Relaxed structures from a DFT study of these cases, among others:
- a bilayer of HfSSe (S-Hf-Se from the bottom) in AbC AcB stacking; sites lettered from the bottom, anions in capitals
- a bilayer of HfSSe (S-Hf-Se from the bottom) in AbC BaC stacking; sites lettered from the bottom, anions in capitals
- a bilayer of HfSSe (S-Hf-Se from the bottom) midway between AbC AcB and AbC BaC stacking; sites lettered from the bottom, anions in capitals
- a bilayer of HfSSe (S-Hf-Se from the bottom) in AbC CbA stacking; sites lettered from the bottom, anions in capitals
- a bilayer of HfSSe (S-Hf-Se from the bottom) sliding from AbC AcB to AbC BaC stacking; sites lettered from the bottom, anions in capitals
- a bilayer of HfSSe (S-Hf-Se from the bottom) with its upper layer shifted 1/6 of the cell's long diagonal from AbC CbA stacking; sites lettered from the bottom, anions in capitals
- a bilayer of HfSSe (S-Hf-Se from the bottom) with its upper layer shifted 5/12 of the cell's long diagonal from AbC CbA stacking; sites lettered from the bottom, anions in capitals
- a bilayer of HfSSe (S-Hf-Se from the bottom) with its upper layer shifted 7/12 of the cell's long diagonal from AbC CbA stacking; sites lettered from the bottom, anions in capitals

They can include metastable forms, forms that only their symmetry keeps from distorting, and reference structures, such as a clean host or a free molecule. Many lattices were held, and may come from another functional.

A free-standing sheet (2 Hf, 2 S and 2 Se atoms), relaxed in r2SCAN+rVV10:
6
Lattice="3.1928 -1.8434 0 3.1928 1.8434 0 0 0 24" pbc="T T F"
S 0 0 7.175
Hf 2.129 0 8.562
Se 4.257 0 10.169
S 4.257 0 13.832
Hf 2.129 0 15.217
Se 0 0 16.825

A free-standing sheet (2 Hf, 2 S and 2 Se atoms), relaxed in r2SCAN+rVV10 with the layers' lateral shift held:
6
Lattice="3.1928 -1.8434 0 3.1928 1.8434 0 0 0 24" pbc="T T F"
S 0.001 0 7.284
Hf 2.131 0 8.671
Se 4.254 0 10.278
S 5.324 0 13.722
Hf 3.19 0 15.108
Se 1.064 0 16.716

A free-standing sheet (2 Hf, 2 S and 2 Se atoms), relaxed in r2SCAN+rVV10:
6
Lattice="3.1928 -1.8434 0 3.1928 1.8434 0 0 0 24" pbc="T T F"
S 0 0 7.428
Hf 2.129 0 8.815
Se 4.257 0 10.422
S 0 0 13.578
Hf 4.257 0 14.965
Se 2.129 0 16.572

A free-standing sheet (2 Hf, 2 S and 2 Se atoms), relaxed in r2SCAN+rVV10 with the layers' lateral shift held:
6
Lattice="3.1928 -1.8434 0 3.1928 1.8434 0 0 0 24" pbc="T T F"
S 0 0 7.406
Hf 2.128 0 8.794
Se 4.258 0 10.4
S 0.531 0 13.6
Hf 4.79 0 14.986
Se 2.661 0 16.593

A free-standing sheet (2 Hf, 2 S and 2 Se atoms), relaxed in r2SCAN+rVV10 with the layers' lateral shift held:
6
Lattice="3.1928 -1.8434 0 3.1928 1.8434 0 0 0 24" pbc="T T F"
S 0 0 7.386
Hf 2.129 0 8.773
Se 4.257 0 10.38
S 1.064 0 13.62
Hf 5.322 0 15.007
Se 3.192 0 16.614

A free-standing sheet (2 Hf, 2 S and 2 Se atoms), relaxed in r2SCAN+rVV10 with the layers' lateral shift held:
6
Lattice="3.1928 -1.8434 0 3.1928 1.8434 0 0 0 24" pbc="T T F"
S 0.001 0 7.409
Hf 2.129 0 8.796
Se 4.256 0 10.404
S 1.598 0 13.597
Hf 5.853 0 14.983
Se 3.724 0 16.59

A free-standing sheet (2 Hf, 2 S and 2 Se atoms), relaxed in r2SCAN+rVV10:
6
Lattice="3.1928 -1.8434 0 3.1928 1.8434 0 0 0 24" pbc="T T F"
S 0 0 7.432
Hf 2.129 0 8.819
Se 4.257 0 10.427
S 2.129 0 13.573
Hf 0 0 14.961
Se 4.257 0 16.568

A free-standing sheet (2 Hf, 2 S and 2 Se atoms), relaxed in r2SCAN+rVV10 with the layers' lateral shift held:
6
Lattice="3.1928 -1.8434 0 3.1928 1.8434 0 0 0 24" pbc="T T F"
S 6.385 0 7.286
Hf 2.125 0 8.673
Se 4.261 0 10.28
S 3.19 0 13.721
Hf 1.066 0 15.107
Se 5.323 0 16.714

A free-standing sheet (1 Hf, 1 S and 1 Se atoms), relaxed in r2SCAN+rVV10:
3
Lattice="3.1928 -1.8434 0 3.1928 1.8434 0 0 0 24" pbc="T T F"
S 0 0 10.503
Hf 2.129 0 11.89
Se 4.257 0 13.497

A free-standing sheet (2 Hf, 2 S and 2 Se atoms), relaxed in rev-vdW-DF2:
6
Lattice="3.1824 -1.8374 0 3.1824 1.8374 0 0 0 24" pbc="T T F"
S 0 0 7.184
Hf 2.122 0 8.584
Se 4.243 0 10.217
S 4.243 0 13.783
Hf 2.122 0 15.183
Se 0 0 16.816

A free-standing sheet (2 Hf, 2 S and 2 Se atoms), relaxed in rev-vdW-DF2 with the layers' lateral shift held:
6
Lattice="3.1824 -1.8374 0 3.1824 1.8374 0 0 0 24" pbc="T T F"
S 0 0 7.288
Hf 2.125 0 8.689
Se 4.24 0 10.321
S 5.307 0 13.678
Hf 3.18 0 15.079
Se 1.06 0 16.711

A free-standing sheet (2 Hf, 2 S and 2 Se atoms), relaxed in rev-vdW-DF2:
6
Lattice="3.1824 -1.8374 0 3.1824 1.8374 0 0 0 24" pbc="T T F"
S 0 0 7.425
Hf 2.122 0 8.826
Se 4.243 0 10.459
S 0 0 13.541
Hf 4.243 0 14.942
Se 2.122 0 16.575

A free-standing sheet (2 Hf, 2 S and 2 Se atoms), relaxed in rev-vdW-DF2 with the layers' lateral shift held:
6
Lattice="3.1824 -1.8374 0 3.1824 1.8374 0 0 0 24" pbc="T T F"
S 0 0 7.402
Hf 2.121 0 8.803
Se 4.244 0 10.436
S 0.529 0 13.564
Hf 4.775 0 14.965
Se 2.652 0 16.597

A free-standing sheet (2 Hf, 2 S and 2 Se atoms), relaxed in rev-vdW-DF2 with the layers' lateral shift held:
6
Lattice="3.1824 -1.8374 0 3.1824 1.8374 0 0 0 24" pbc="T T F"
S 0 0 7.387
Hf 2.122 0 8.788
Se 4.243 0 10.421
S 1.061 0 13.578
Hf 5.305 0 14.98
Se 3.182 0 16.613

A free-standing sheet (2 Hf, 2 S and 2 Se atoms), relaxed in rev-vdW-DF2 with the layers' lateral shift held:
6
Lattice="3.1824 -1.8374 0 3.1824 1.8374 0 0 0 24" pbc="T T F"
S 0 0 7.406
Hf 2.123 0 8.806
Se 4.241 0 10.44
S 1.592 0 13.559
Hf 5.835 0 14.961
Se 3.712 0 16.594

A free-standing sheet (2 Hf, 2 S and 2 Se atoms), relaxed in rev-vdW-DF2:
6
Lattice="3.1824 -1.8374 0 3.1824 1.8374 0 0 0 24" pbc="T T F"
S 0 0 7.43
Hf 2.122 0 8.829
Se 4.243 0 10.464
S 2.122 0 13.535
Hf 0 0 14.938
Se 4.243 0 16.57

A free-standing sheet (2 Hf, 2 S and 2 Se atoms), relaxed in rev-vdW-DF2 with the layers' lateral shift held:
6
Lattice="3.1824 -1.8374 0 3.1824 1.8374 0 0 0 24" pbc="T T F"
S -0.001 0 7.292
Hf 2.118 0 8.692
Se 4.248 0 10.325
S 3.179 0 13.675
Hf 1.063 0 15.075
Se 5.305 0 16.708

A free-standing sheet (1 Hf, 1 S and 1 Se atoms), relaxed in rev-vdW-DF2:
3
Lattice="3.1824 -1.8374 0 3.1824 1.8374 0 0 0 24" pbc="T T F"
S 0 0 10.484
Hf 2.122 0 11.883
Se 4.243 0 13.516

A free-standing sheet (2 Hf, 2 S and 2 Se atoms), relaxed in optB86b-vdW:
6
Lattice="3.1779 -1.8347 0 3.1779 1.8347 0 0 0 24" pbc="T T F"
S 0 0 7.179
Hf 2.119 0 8.582
Se 4.237 0 10.216
S 4.237 0 13.784
Hf 2.119 0 15.186
Se 0 0 16.821

A free-standing sheet (2 Hf, 2 S and 2 Se atoms), relaxed in optB86b-vdW with the layers' lateral shift held:
6
Lattice="3.1779 -1.8347 0 3.1779 1.8347 0 0 0 24" pbc="T T F"
S 0.001 0 7.282
Hf 2.122 0 8.685
Se 4.233 0 10.319
S 5.3 0 13.681
Hf 3.175 0 15.084
Se 1.058 0 16.718

A free-standing sheet (2 Hf, 2 S and 2 Se atoms), relaxed in optB86b-vdW:
6
Lattice="3.1779 -1.8347 0 3.1779 1.8347 0 0 0 24" pbc="T T F"
S 0 0 7.418
Hf 2.119 0 8.821
Se 4.237 0 10.456
S 0 0 13.544
Hf 4.237 0 14.948
Se 2.119 0 16.582

A free-standing sheet (2 Hf, 2 S and 2 Se atoms), relaxed in optB86b-vdW with the layers' lateral shift held:
6
Lattice="3.1779 -1.8347 0 3.1779 1.8347 0 0 0 24" pbc="T T F"
S 0 0 7.395
Hf 2.118 0 8.798
Se 4.238 0 10.433
S 0.528 0 13.567
Hf 4.768 0 14.971
Se 2.648 0 16.605

A free-standing sheet (2 Hf, 2 S and 2 Se atoms), relaxed in optB86b-vdW with the layers' lateral shift held:
6
Lattice="3.1779 -1.8347 0 3.1779 1.8347 0 0 0 24" pbc="T T F"
S 0 0 7.38
Hf 2.119 0 8.783
Se 4.237 0 10.418
S 1.059 0 13.581
Hf 5.297 0 14.986
Se 3.177 0 16.62

A free-standing sheet (2 Hf, 2 S and 2 Se atoms), relaxed in optB86b-vdW with the layers' lateral shift held:
6
Lattice="3.1779 -1.8347 0 3.1779 1.8347 0 0 0 24" pbc="T T F"
S 0 0 7.399
Hf 2.12 0 8.802
Se 4.235 0 10.437
S 1.59 0 13.562
Hf 5.826 0 14.967
Se 3.706 0 16.601

A free-standing sheet (2 Hf, 2 S and 2 Se atoms), relaxed in optB86b-vdW:
6
Lattice="3.1779 -1.8347 0 3.1779 1.8347 0 0 0 24" pbc="T T F"
S 0 0 7.423
Hf 2.119 0 8.825
Se 4.237 0 10.461
S 2.119 0 13.538
Hf 0 0 14.943
Se 4.237 0 16.578

A free-standing sheet (2 Hf, 2 S and 2 Se atoms), relaxed in optB86b-vdW with the layers' lateral shift held:
6
Lattice="3.1779 -1.8347 0 3.1779 1.8347 0 0 0 24" pbc="T T F"
S -0.001 0 7.285
Hf 2.115 0 8.688
Se 4.242 0 10.322
S 3.175 0 13.677
Hf 1.061 0 15.08
Se 5.298 0 16.715

A free-standing sheet (1 Hf, 1 S and 1 Se atoms), relaxed in optB86b-vdW:
3
Lattice="3.1779 -1.8347 0 3.1779 1.8347 0 0 0 24" pbc="T T F"
S 0 0 10.482
Hf 2.119 0 11.884
Se 4.237 0 13.518

A free-standing sheet (2 Hf, 2 S and 2 Se atoms), relaxed in LDA:
6
Lattice="3.1337 -1.8092 0 3.1337 1.8092 0 0 0 24" pbc="T T F"
S 0 0 7.269
Hf 2.089 0 8.658
Se 4.178 0 10.276
S 4.178 0 13.723
Hf 2.089 0 15.113
Se 0 0 16.73

A free-standing sheet (2 Hf, 2 S and 2 Se atoms), relaxed in LDA with the layers' lateral shift held:
6
Lattice="3.1337 -1.8092 0 3.1337 1.8092 0 0 0 24" pbc="T T F"
S 0 0 7.374
Hf 2.092 0 8.762
Se 4.176 0 10.381
S 5.225 0 13.618
Hf 3.131 0 15.008
Se 1.045 0 16.626

A free-standing sheet (2 Hf, 2 S and 2 Se atoms), relaxed in LDA:
6
Lattice="3.1337 -1.8092 0 3.1337 1.8092 0 0 0 24" pbc="T T F"
S 0 0 7.516
Hf 2.089 0 8.905
Se 4.178 0 10.524
S 0 0 13.474
Hf 4.178 0 14.867
Se 2.089 0 16.483

A free-standing sheet (2 Hf, 2 S and 2 Se atoms), relaxed in LDA with the layers' lateral shift held:
6
Lattice="3.1337 -1.8092 0 3.1337 1.8092 0 0 0 24" pbc="T T F"
S 0 0 7.493
Hf 2.089 0 8.881
Se 4.179 0 10.501
S 0.521 0 13.498
Hf 4.702 0 14.89
Se 2.611 0 16.507

A free-standing sheet (2 Hf, 2 S and 2 Se atoms), relaxed in LDA with the layers' lateral shift held:
6
Lattice="3.1337 -1.8092 0 3.1337 1.8092 0 0 0 24" pbc="T T F"
S 0 0 7.477
Hf 2.09 0 8.865
Se 4.178 0 10.485
S 1.044 0 13.514
Hf 5.224 0 14.906
Se 3.133 0 16.523

A free-standing sheet (2 Hf, 2 S and 2 Se atoms), relaxed in LDA with the layers' lateral shift held:
6
Lattice="3.1337 -1.8092 0 3.1337 1.8092 0 0 0 24" pbc="T T F"
S 0 0 7.498
Hf 2.09 0 8.886
Se 4.177 0 10.506
S 1.568 0 13.492
Hf 5.746 0 14.885
Se 3.655 0 16.502

A free-standing sheet (2 Hf, 2 S and 2 Se atoms), relaxed in LDA:
6
Lattice="3.1337 -1.8092 0 3.1337 1.8092 0 0 0 24" pbc="T T F"
S 0 0 7.521
Hf 2.089 0 8.909
Se 4.178 0 10.53
S 2.089 0 13.469
Hf 0 0 14.862
Se 4.178 0 16.479

A free-standing sheet (2 Hf, 2 S and 2 Se atoms), relaxed in LDA with the layers' lateral shift held:
6
Lattice="3.1337 -1.8092 0 3.1337 1.8092 0 0 0 24" pbc="T T F"
S 0 0 7.378
Hf 2.086 0 8.766
Se 4.181 0 10.385
S 3.132 0 13.614
Hf 1.046 0 15.004
Se 5.223 0 16.622

A free-standing sheet (1 Hf, 1 S and 1 Se atoms), relaxed in LDA:
3
Lattice="3.1337 -1.8092 0 3.1337 1.8092 0 0 0 24" pbc="T T F"
S 0 0 10.497
Hf 2.089 0 11.885
Se 4.178 0 13.503

A free-standing sheet (2 Hf, 2 S and 2 Se atoms), relaxed in r2SCAN+rVV10 with the layers' lateral shift held:
6
Lattice="3.1928 -1.8434 0 3.1928 1.8434 0 0 0 24" pbc="T T F"
S 3.193 1.842 7.346
Hf 2.129 -0.002 8.733
Se 4.257 0.003 10.34
S 1.064 0.457 13.661
Hf 5.322 0.462 15.047
Se 3.192 0.463 16.654
